First-principles data

Formula & Case & Functional & Remark & Shortest As(adsorbate)-Mo(surface) bond length [Å] \\
\hline
AsH3 adsorbed on bare Mo(110) & coverage 0.89 per nm², intact & RPBE & at best metastable, as a reacted form is lower in r2SCAN+rVV10 & 2.64 \\